{"formula": "Sc2Tc3Ru", "sg": "R-3m", "xc": "r2SCAN", "formation energy [eV/atom]": -0.32}
{"formula": "SrRhGe", "sg": "P4/nmm", "xc": "PBEsol", "phonon-limited resistivity at 300 K along the best direction [μΩ cm]": 23.13, "ratio of the highest to the lowest resistivity by direction": 1.76, "phonon-limited resistivity at 77 K by Ziman's formula [μΩ cm]": 6.38, "rise of the phonon-limited resistivity with temperature at 300 K [% per K]": 0.35, "Drude lifetime of the electrons at 300 K [fs]": 12.0, "plasma energy in PBEsol [eV]": 3.54}